Calculated properties

We ran DFT-HSE06 on ZrGeC2 (P3m1) (on the lattice of ZrSiC2) and found that its calculated band gap is 1.89 eV.
We ran DFT-r2SCAN on rock salt lanthanum monosulfide ((001) plane strained biaxially by +2%) and found that its calculated band gap is 0.00 eV. As measured, unstrained LaS (Fm-3m) has a band gap of 0 eV (a metal, no gap).
We ran DFT-HSE06 on CdHgTe2 (R3m) and found that its calculated band gap is 0.30 eV.
When HfZrCN (P3m1) (on the lattice of HfNbCN) is calculated with DFT-PBE, the calculated band gap is 0.00 eV.
We ran GW (G0W0 from PBE) on rock salt sodium fluoride (Fm-3m) ((001) plane strained biaxially by +0.5%) and found that its calculated band gap is 10.51 eV. Measurements on unstrained NaF (Fm-3m) find a band gap of 11.5 eV (approximate).
We ran DFT-PBEsol on hexagonal titanium diboride (P6/mmm) (same cell size and shape as ZrB2) and found that its calculated band gap is 0.00 eV. When unstrained TiB2 (P6/mmm) is measured, the band gap is 0 eV (a metal, no gap).
When rhombohedral TiTa2B6 (R-3m) is calculated with DFT-PBEsol, the calculated band gap is 0.00 eV.
We ran DFT-PBEsol on purple plague (AuAl2) (Fm-3m) (at a pressure of 7.5 GPa) and found that its calculated band gap is 0.00 eV. Measurements on AuAl2 (Fm-3m) at ambient pressure find a band gap of 0 eV (a metal, no gap).